Computed values

Compound  Space group  Case  Method  Work function [eV]
GaHf2Ni2 (100) surface  P4/mbm  film thickness 10.3 Å  PBEsol  3.77
Ag3Cu (100) surface  P4/nmm  film thickness 5.7 Å  r2SCAN+D3(BJ)-ATM  4.22